DFT results

[RPBE + dilute-defect thermodynamics] nickel monoaluminide (Pm-3m), one added atom of aluminum, having taken the site of one Ni, which it pushed off (remark: not checked against measurements; a host atom left its site as it relaxed; may not be converged with the cell's size; may depend on the cell's size): E_f,eff (low T, stoichiometric composition) = 5.24 eV
[r²SCAN + dilute-defect thermodynamics] Al2Sc (Fd-3m), one added atom of scandium, having taken the site of one Al, which it pushed off (remark: not checked against measurements): E_f,eff (low T, stoichiometric composition) = 4.74 eV